Computed values

According to r²SCAN, La2RhZn3Ge4 (lanthanum rhodium zinc germanide) (P-4m2) has an ε1 at 633 nm of -6.0 and an imaginary part of the dielectric constant at a wavelength of 633 nm of 25.